Crystal  System  Functional  Remark  net GPC (Co, 200 °C) [atoms/nm²]  net GPC (Si, 200 °C) [atoms/nm²]  net GPC (Co, 300 °C) [atoms/nm²]  net GPC (Si, 300 °C) [atoms/nm²]  net GPC (Co, 400 °C) [atoms/nm²]  net GPC (Si, 400 °C) [atoms/nm²]
CoSi2-on-CoSi2(110) thermal ALD (Co/Si-terminated starting surface, CoH(PF3)4 pulse then Si3H8 pulse)  doses: 10 Pa for 2 s then 100 Pa for 10 s, with 5 s purges  a mean-field microkinetic model on RPBE//rev-vdW-DF2 (worse than guessing on published processes)  this model missed its lab check; growth from the precursor alone may be false; some by-products' volatility is assumed; no growth of CoSi2; that may be false, as this functional puts deposition too far uphill  0.00  0.00  0.00  0.00  0.00  0.00